First-principles data

[rev-vdW-DF2] dissociation of adsorbed CH3CH2CH2CH2 into adsorbed CH3CH2CHCH2 and H on Ru(10-15) (remark: this method missed its lab check): activation barrier from the adsorbed reactant = 0.06 eV
[r2SCAN+rVV10//rev-vdW-DF2] dissociation of adsorbed BH3 into adsorbed BH2 and H on Mo(110) (remark: the same calculation in rev-vdW-DF2 missed its lab check): activation barrier from the adsorbed reactant = 0.36 eV, energy of the transition state relative to the gas-phase reactant = -2.82 eV